compound & symmetry & method & remark & E_form [eV per atom] \\
\hline
SnIn4Te5 & I4/mmm & BEEF-vdW & doubtful: it includes the strain energy of another functional's geometry & -0.27 \\